| Crystal | System | Functional | Remark | EC − EF at the interface that the polarisation points away from [eV] | Electron injection barrier at the electrode to which the polarization points [eV] | Depth of the valence-band maximum below the electrode Fermi level (P away from the interface) [eV] | p-type SBH (polarization into the interface) [eV] |
|---|---|---|---|---|---|---|---|
| short-circuited W(110)/HfO2(001)/W(110) capacitor with a polar Pca2_1 film | 8 cation planes thick, bcc W strained to fit the film, abrupt single-domain model, polarization counted from cubic fluorite, with 1 O added for each outermost cation at its top interface, polarized toward the top interface | HSE06 band edges on the r2SCAN+rVV10 line-up | this method missed its lab check | 2.19 | 2.20 | 3.92 | 3.92 |